Simulation summary

[PBEsol] elpasolite K2LiScF6 in Fm-3m: volume = 13.4 Å³/atom
[PET-OMAD-S (machine-learned potential)] CdPbP2 in I-42d: volume = 26.5 Å³/atom